Calculated properties

Task: estimate the PBE0-D3(BJ)//ωB97X-D3(BJ) result for the gas-phase dissociation SnCl2(OMe) → SnCl(OMe) + Cl (remark: not checked against measurements).
Answer: bond strength (BDE, 0 K) 1.87 eV

Task: estimate the r2SCAN-D4//ωB97X-D3(BJ) result for the dissociation of CHF2CHF into CHF2CH and F in the gas phase (parent molecule: 1,2,2-trifluoroethyl radical) (remark: not checked against measurements).
Answer: bond strength (BDE, 0 K) 5.12 eV

Task: estimate the ωB97M-V//ωB97X-D3(BJ) result for the dissociation of TiCl(NH2) into Ti(NH2) and Cl in the gas phase (remark: not checked against measurements).
Answer: bond strength (BDE, 0 K) 5.09 eV

Task: estimate the ωB97M-V//ωB97X-D3(BJ) result for the gas-phase dissociation HtBu-amd → (CH3)2CNC(CH3)NHC(CH3)3 + CH3 (parent molecule: N,N'-di-tert-butylacetamidine) (remark: not checked against measurements).
Answer: bond strength (BDE, 0 K) 3.16 eV

Q: What does ωB97M-V//ωB97X-D3(BJ) give for the dissociation of the gas-phase dimer (AlF3)2 into two AlF3 monomers (remark: not checked against measurements)?
A: The bond strength (BDE, 0 K) is 2.09 eV.

Q: What does PBE0-D3(BJ)//ωB97X-D3(BJ) give for the gas-phase dissociation FeCpMe(CO) → FeCp(CO) + CH3 (remark: not checked against measurements)?
A: The bond strength (BDE, 0 K) is 1.73 eV.

Task: estimate the B2GP-PLYP-D3(BJ)//ωB97X-D3(BJ) result for the dissociation of CrO2H2 into CrO2H and H in the gas phase (remark: not checked against measurements; the double hybrid and the other functionals disagree; spin-contaminated).
Answer: bond strength (BDE, 0 K) 4.46 eV

Task: estimate the PBE0-D3(BJ)//ωB97X-D3(BJ) result for the gas-phase dissociation Ru(Me-amd)2(CO) → Ru(Me-amd)(CO) + Me-amd (Me-amd: N,N'-dimethylacetamidinato) (remark: not checked against measurements).
Answer: bond strength (BDE, 0 K) 3.52 eV

Q: What does PBE0-D3(BJ)//ωB97X-D3(BJ) give for the gas-phase dissociation c-C4F7 → C4F6 (SMILES FC1(F)[C]C(F)(F)C1(F)F) + F (parent molecule: heptafluorocyclobutyl radical) (remark: not checked against measurements)?
A: The bond strength (BDE, 0 K) is 5.23 eV.

Q: What does PBE0-D3(BJ)//ωB97X-D3(BJ) give for the gas-phase dissociation WCp(CO)(NO) → WCp(NO) + CO (remark: not checked against measurements; the double hybrid and the other functionals disagree; a ground state's spin is unsure)?
A: The bond strength (BDE, 0 K) is 2.58 eV.

Task: estimate the PBE0-D3(BJ)//ωB97X-D3(BJ) result for the gas-phase dissociation iPr → C3H6 + H (parent molecule: isopropyl radical) (remark: not checked against measurements).
Answer: bond strength (BDE, 0 K) 1.66 eV

Task: estimate the CCSD(T)//ωB97X-D3(BJ) result for the gas-phase dissociation MoO(NMe2) → MoO + NMe2 (remark: not checked against measurements; some of this molecule's thresholds have a large triples correction).
Answer: bond strength (BDE, 0 K) 3.74 eV

Q: What does ωB97M-V//ωB97X-D3(BJ) give for the dissociation of MoOCl4 into MoOCl3 and Cl in the gas phase (remark: not checked against measurements)?
A: The bond strength (BDE, 0 K) is 1.83 eV.

Q: What does PBE0-D3(BJ)//ωB97X-D3(BJ) give for the gas-phase dissociation SnMe(OMe) → Sn(OMe) + CH3 (remark: not checked against measurements)?
A: The bond strength (BDE, 0 K) is 2.42 eV.

Q: What does PBE0-D3(BJ)//ωB97X-D3(BJ) give for the gas-phase dissociation Ge(OH)(OiPr) → Ge(OiPr) + OH (remark: not checked against measurements)?
A: The bond strength (BDE, 0 K) is 4.38 eV.

Task: estimate the B2GP-PLYP-D3(BJ)//ωB97X-D3(BJ) result for the gas-phase dissociation Ga(acac)2 → Ga(acac) + acac (acac: acetylacetonato) (remark: not checked against measurements).
Answer: bond strength (BDE, 0 K) 2.07 eV

Task: estimate the B2GP-PLYP-D3(BJ)//ωB97X-D3(BJ) result for the gas-phase dissociation SnCl4(OMe2) → SnCl3(OMe2) + Cl (remark: not checked against measurements).
Answer: bond strength (BDE, 0 K) 3.40 eV

Task: estimate the B2GP-PLYP-D3(BJ)//ωB97X-D3(BJ) result for the gas-phase dissociation triaz → CH3CHNNNCH(CH3)2 + CH3 (parent molecule: the neutral radical of the 1,3-diisopropyltriazenido ligand) (remark: not checked against measurements).
Answer: bond strength (BDE, 0 K) 0.98 eV

Q: What does B2GP-PLYP-D3(BJ)//ωB97X-D3(BJ) give for the gas-phase dissociation FeOF → FeO + F (remark: not checked against measurements; the double hybrid and the other functionals disagree; a ground state's spin is unsure)?
A: The bond strength (BDE, 0 K) is 5.65 eV.

Q: What does PBE0-D3(BJ)//ωB97X-D3(BJ) give for the gas-phase dissociation SiH3(CH2tBu) → SiH2(CH2tBu) + H (remark: not checked against measurements)?
A: The bond strength (BDE, 0 K) is 3.70 eV.

Q: What does B2GP-PLYP-D3(BJ)//ωB97X-D3(BJ) give for the gas-phase dissociation GaMe(iBu) → Ga(iBu) + CH3 (remark: not checked against measurements)?
A: The bond strength (BDE, 0 K) is 1.45 eV.

Q: What does r2SCAN-D4//ωB97X-D3(BJ) give for the dissociation of InCl(AsH3) into In(AsH3) and Cl in the gas phase (remark: not checked against measurements)?
A: The bond strength (BDE, 0 K) is 4.47 eV.

Q: What does r2SCAN-D4//ωB97X-D3(BJ) give for the gas-phase dissociation Ti(NEtMe)3 → Ti(NEtMe)2 + NEtMe (remark: not checked against measurements)?
A: The bond strength (BDE, 0 K) is 3.33 eV.

Task: estimate the ωB97M-V//ωB97X-D3(BJ) result for the dissociation of SOF into SF and O in the gas phase (remark: not checked against measurements).
Answer: bond strength (BDE, 0 K) 5.37 eV

Q: What does r2SCAN-D4//ωB97X-D3(BJ) give for the dissociation of AsO2 into AsO and O in the gas phase (remark: not checked against measurements)?
A: The bond strength (BDE, 0 K) is 3.92 eV.

Q: What does r2SCAN-D4//ωB97X-D3(BJ) give for the gas-phase dissociation La(OMe) → La + OCH3 (remark: not checked against measurements; an atom's spin-orbit lowering may be too small)?
A: The bond strength (BDE, 0 K) is 4.66 eV.

Task: estimate the B2GP-PLYP-D3(BJ)//ωB97X-D3(BJ) result for the gas-phase dissociation AsH → As + H (remark: not checked against measurements).
Answer: bond strength (BDE, 0 K) 2.68 eV

Task: estimate the r2SCAN-D4//ωB97X-D3(BJ) result for the dissociation of GaBr3(CO) into GaBr2(CO) and Br in the gas phase (remark: not checked against measurements).
Answer: bond strength (BDE, 0 K) 3.62 eV

Q: What does CCSD(T)//ωB97X-D3(BJ) give for the dissociation of H2S into SH and H in the gas phase (remark: not checked against measurements)?
A: The bond strength (BDE, 0 K) is 3.84 eV.

Task: estimate the B2GP-PLYP-D3(BJ)//ωB97X-D3(BJ) result for the dissociation of ZnBrI into ZnBr and I in the gas phase (remark: not checked against measurements).
Answer: bond strength (BDE, 0 K) 3.19 eV

Task: estimate the ωB97M-V//ωB97X-D3(BJ) result for the gas-phase dissociation VO(OiPr)2 → V(OiPr)2 + O (remark: not checked against measurements).
Answer: bond strength (BDE, 0 K) 5.79 eV

Q: What does r2SCAN-D4//ωB97X-D3(BJ) give for the gas-phase dissociation SiEt(OMe)2 → Si(OMe)2 + C2H5 (remark: not checked against measurements)?
A: The bond strength (BDE, 0 K) is 1.59 eV.